Calculations on ordered Hf0.5Ti0.5O2 (Pmc21) with DFT-PBEsol yield a volume of 18.3 Å³/atom.
With DFT-PBEsol, we obtain for Al2AsP (P-4m2) a volume of 21.7 Å³/atom.